## amorphous InGaZnO_x (In/Ga/Zn molar ratio 3/1/1), Zn atom (bonded to 4 O; 2.74 Å from the defect) at an O vacancy holding one H (charge +1; as H on metal; the missing O was bonded to 1 In and 3 Zn; nearest metals In at 2.0 Å, Zn at 2.1 Å, Zn at 2.2 Å, Zn at 2.7 Å and Zn at 3.2 Å)
DFT (r2SCAN) results
remark: not checked against measurements; a learned potential made the glass; without the cell's charged background, about 0.2 eV higher per unit of positive charge; with the core hole its sign may differ
initial-state Zn 1s core-level binding energy shift relative to the Zn average in the defect-free film: 0.23 eV
Zn 1s binding energy shift in the initial-state approximation, relative to the same atom without the defect: 0.09 eV